Computed values

At the DFT-HSE06 level, TiIr2Al (Fm-3m) shows a formation enthalpy of -1.1 eV per atom.

At the DFT-r2SCAN level, ordered Mg1.5Zn0.5GeO4 (No. 8) shows a formation enthalpy of -2.2 eV per atom.

At the DFT (LDA) level, In4PAsSb2 (Cm) shows a formation enthalpy of -0.1 eV per atom.

At the DFT-PBEsol level, Mg2LaCu (No. 216) shows a formation enthalpy of -0.1 eV per atom.

According to DFT (LDA), Pd2Cu2Zn (No. 139) has a formation enthalpy of -0.3 eV per atom.

At the WC level, Na2LiSb (No. 194) (remark: doubtful: it includes the strain energy of another functional's geometry) shows a formation enthalpy of -0.5 eV per atom.

According to DFT-r2SCAN, NbIrCu4 (F-43m) has a formation enthalpy of -0.2 eV per atom.

According to DFT (LDA), chalcopyrite MgSnP2 has a formation enthalpy of -0.3 eV per atom.

According to PET-OMat-S+D3(BJ) (machine-learned potential), ordered In0.125Al0.875As0.625Sb0.375 (No. 160) has a formation enthalpy of -0.2 eV per atom.

At the DFT-HSE06 level, CuAg3In2 (P2/m) shows a formation enthalpy of 0.0 eV per atom.

At the MACE-MPA-0 (machine-learned potential) level, In2Au2Pd (No. 164) shows a formation enthalpy of -0.2 eV per atom.

According to LAK, WTiSiGe3 (No. 8) (remark: doubtful: it includes the strain energy of another functional's geometry) has a formation enthalpy of 0.0 eV per atom.